formula & symmetry & system & method & formation energy [eV/atom] & experiment \\
\hline
V3GaC & Pnma, orthorhombic & - & r²SCAN & -0.41 & - \\
YGa3 & P63/mmc, hexagonal & - & r²SCAN & -0.58 & - \\
PbRe2O6 & R-3m, rhombohedral & - & r²SCAN & -1.63 & - \\
SrLaN4 & P4/mmm, tetragonal & - & r²SCAN & -0.80 & - \\
Hf2N & P42/mnm, tetragonal & - & r²SCAN & -1.35 & - \\
T2-Ta5SiB2 & I4/mcm & - & r²SCAN & -0.74 & - \\
ordered LiTa0.75Nb0.25O3 & R3, rhombohedral & - & r²SCAN & -2.91 & - \\
CaLa5Te8 & I-4, tetragonal & - & r²SCAN & -1.86 & - \\
La4Mg & I4/mmm, tetragonal & - & r²SCAN & -0.07 & - \\
Nb4Sn3 & I4/mmm & - & r²SCAN & -0.15 & - \\
BaCdS2 & Pnma, orthorhombic & - & r2SCAN+rVV10 & -1.63 & - \\
Nb5Sn & Cmmm, orthorhombic & - & r²SCAN & -0.12 & - \\
ScFeAl & Amm2, orthorhombic & - & r²SCAN & -0.37 & - \\
Fe4Co5 & I4/mmm, tetragonal & - & r²SCAN & -0.14 & - \\
AsSe3 & C2/c, monoclinic & spin-paired calculation & r2SCAN+D4 & -0.05 & - \\
graphite (C) & P63/mmc & - & r2SCAN+rVV10 & 0.00 & C (diamond, Fd-3m): formation enthalpy 1.88 kJ/mol (298 K) \\
Ti2GaGe3 & C222 & - & r²SCAN & -0.38 & - \\
TlIn2GaTe4 & I222, orthorhombic & - & r²SCAN & -0.42 & - \\
WRh & Pmma, orthorhombic & - & r²SCAN & -0.14 & - \\
Ca6TiO8 & Fm-3m, cubic & - & r²SCAN & -3.28 & - \\
chalcopyrite CdSiAs2 & - & - & r²SCAN & -0.20 & formation enthalpy -74.5 kJ/mol, or -0.193 eV/atom \\
Fe13Ge3 & Pm-3m, cubic & - & r²SCAN & -0.03 & - \\
cubic BaNbO3 & - & - & r²SCAN & -3.13 & - \\
Sc9Al3O2 & P-3m1, trigonal & - & r²SCAN & -1.18 & - \\
Li2Mg2Ga & Cmcm & - & r²SCAN & -0.17 & - \\
Bi2Pt2O7 pyrochlore & - & - & r²SCAN & -0.98 & - \\
ScAlSi & Cmcm, orthorhombic & - & r²SCAN & -0.61 & - \\
CrB-type ScGa & - & - & r²SCAN & -0.68 & - \\
monoclinic AlNbO4 & - & - & r²SCAN & -3.09 & - \\
Ba2GeTe2Se2 & P21/m, monoclinic & - & r2SCAN+rVV10 & -1.45 & - \\
rooseveltite (BiAsO4) & - & - & r²SCAN & -1.43 & BiAsO4 (phase not stated): formation enthalpy -795.21 kJ/mol (298.15 K) \\
LaMoN3 & C2/c, monoclinic & - & r²SCAN & -1.10 & - \\